Ga2In3AsSb4 (space group P1), Pb(In) (next to 1 As and 3 Sb), 1-in-9 replacement
functional: PET-MAD-S 1.6 (machine-learned potential)
substitution energy E_sub: 0.93 eV

Mo5NbTa2 (space group I4/mmm)
functional: r2SCAN+SOC
electronic density of states near the Fermi level (within about 0.2 eV): 0.508 states/eV per atom

ZrCuGeAs (space group P4/nmm), Ag substituting for Cu, 1 in 8
functional: DFT (PBEsol)
substitution energy E_sub: 0.62 eV

CoLiNa2H6 (11-20) surface (space group P-3m1), film 7.5 angstroms in thickness
functional: MACE-MPA-0 (machine-learned potential)
surface energy: 0.45 J/m²

MoGe2 (molybdenum digermanide) (space group P6222)
functional: r2SCAN meta-GGA
E_form: -0.06 eV per atom

CoHf3Ge2 (001) surface (space group Pnma), film 15.4 angstroms in thickness
functional: DFT (PBEsol)
work function Φ: 4.24 eV

Ag6Pd2Mg (001) surface (space group C2/m), film 12.0 angstroms in thickness
functional: MACE-MPA-0 (machine-learned potential)
surface energy: 0.92 J/m²

BaSi2 (barium silicide) (space group P6/mmm)
functional: r2SCAN-L
electronic density of states near the Fermi level (within about 0.4 eV): 0.544 states/eV per atom

ZnSrOTe (11-20) surface (space group P63mc), film 8.3 angstroms in thickness
functional: r2SCAN+D4
calculated smallest direct gap: 3.025 eV

CoAgAl2 (space group P-3m1)
functional: r2SCAN meta-GGA
net magnetization: 0.26 μ_B/atom

RbLuO2 (space group P63/mmc), neutral Lu vacancy, 32-atom cell, from the pure elements
functional: DFT (PBEsol)
formation enthalpy: 12.49 eV

Zn3Sc4Si (10-10) surface (space group R-3m), film 5.4 angstroms in thickness
functional: r2SCAN+D3(BJ)
work function Φ: 3.43 eV

Ga2In6Sr (space group P4/mmm), Tl(Ga), 1-in-8 replacement
functional: r2SCAN meta-GGA
substitution energy E_sub: 0.43 eV

SnGe9Si6 (space group R3m)
functional: r2SCAN meta-GGA
calculated maximum gap around the Fermi energy: 0.430 eV
calculated energy gap between occupied and unoccupied states: 0.430 eV

Sr2CuO3 (distrontium copper trioxide) (space group Immm), Mg(Cu), 1-in-5 replacement
functional: HSE06 hybrid DFT
electronic density of states near the Fermi level (within about 0.4 eV): 0.065 states/eV per atom

ZnMg4Sr (space group Pmma), Mg(Sr)[0], simulation box of 48 atoms
functional: BEEF-vdW
electronic density of states near the Fermi level (within about 0.4 eV): 0.482 states/eV per atom

Rb2SeCl6 (space group Fm-3m), W(Se), 1-in-4 replacement
functional: N12
calculated maximum gap around the Fermi energy: 2.141 eV
calculated energy gap between occupied and unoccupied states: 0.000 eV

Tl2YLaS4 (space group P2/m), Tl(La)[0], 32-atom supercell, elemental reference states
functional: HSE06 hybrid DFT
remark: doubtful: it includes the strain energy of another functional's geometry
formation enthalpy: 6.22 eV

CdSn3Te4 (space group P4/mmm), (110) surface, 12.4 Å film
functional: HISS
ionisation energy: 4.50 eV

GaCu2NiSc4 (space group R-3m)
functional: DFT (PBEsol)
remark: without LO-TO splitting
top zone-centre optical mode: 248 cm^-1

SnVS4 (001) surface (space group P21/c), film 6.2 angstroms in thickness
functional: r2SCAN meta-GGA
net magnetization: 0.17 μ_B/atom

InGaAlP3 (space group Cc)
functional: r2SCAN meta-GGA
lattice parameter along the a axis: 6.865 Å
cell parameter along the b axis: 11.90 Å
c: 6.861 Å

In5CoSc (space group P4/mmm), Sc(Co)[0], 28-atom supercell, elemental reference states
functional: DFT (PBEsol)
formation enthalpy: 1.14 eV

SrAuAs (space group P-6m2)
functional: DFT (PBEsol)
volume per atom: 24.1 Å³/atom